Calculated properties

CS14 (space group R-3m) (at 6 GPa) was studied in HSE06+D3(BJ), where its calculated smallest valence-to-conduction band gap at the same k-point equals 3.061 eV. Within DD-r²SCANH+SOC, C$_4$H$_6$N$_2$Te$_2$Pb (space group Pmmn, #59) (at p = 1 GPa) is found to have a calculated smallest valence-to-conduction band gap at the same k-point of 3.220 eV. Within DFT-PBEsol, Li$_3$N (space group P6/mmm, #191) is found to have a calculated smallest valence-to-conduction band gap at the same k-point of 1.288 eV. Na$_3$ScCl$_6$ (space group R$\bar{3}$, #148) (constrained to the Na$_3$LuCl$_6$ lattice) was studied in DFT-HSE06, where its calculated smallest valence-to-conduction band gap at the same k-point equals 5.858 eV. C$_{10}$H$_6$N$_2$Se$_2$ (space group P$\bar{1}$, #2) was studied in HSE06+D3(BJ), where its calculated smallest valence-to-conduction band gap at the same k-point equals 0.755 eV. Within r²SCAN+D3(BJ), bismuthinite (Bi$_2$S$_3$) (space group Pnma, #62) (-1% strain applied along the [001] axis) is found to have a calculated smallest valence-to-conduction band gap at the same k-point of 1.647 eV. When Bi2S3 (Pnma) is measured, the smallest direct gap is 1.7 eV (electrodeposited film). Within MN12-SX, Sr2CaMgCl8 (space group Cmmm) is found to have a calculated smallest valence-to-conduction band gap at the same k-point of 5.814 eV. Within DFT-r2SCAN, In$_3$Al$_3$As$_4$P$_2$ (space group Cm, #8) is found to have a calculated smallest valence-to-conduction band gap at the same k-point of 1.388 eV. Within DFT-r2SCAN, Ba$_2$Si$_3$O$_8$ (space group P2$_1$, #4) (ε$_{biax}$ = +1.5% in the (001) plane) is found to have a calculated smallest valence-to-conduction band gap at the same k-point of 5.144 eV. Within HSE06+D3(BJ), Sc$_2$AlInS$_6$ (space group Cm, #8) (remark: doubtful: the cells may differ in a second way, such as a distortion that only some of them made, so their differences needn't come from the stated change) is found to have a calculated smallest valence-to-conduction band gap at the same k-point of 2.597 eV. Within DSH, InAsF$_6$ (space group R$\bar{3}$, #148) is found to have a calculated smallest valence-to-conduction band gap at the same k-point of 7.206 eV. Within HSE06+D3, Bi$_2$Sb$_2$STe$_5$ (space group P2/m, #10) is found to have a calculated smallest valence-to-conduction band gap at the same k-point of 0.479 eV.